First-principles data

HISS gives a substitutional Tl impurity at the Ga site (TlGa) in tetragonal Ga2In6Sr [P4/mmm] (1 in 8) an electronic density of states near the Fermi level (within about 0.4 eV) of 0.369 states/eV per atom.
N12 predicts that tetragonal MnNi3La2Si4 [P-4m2] has an electronic density of states near the Fermi level (within about 0.4 eV) of 0.651 states/eV per atom, a spin polarisation of the electronic states near the Fermi level of -0.23 % and a maximum spin magnetic moment on a single atom of 2.500 Bohr magnetons.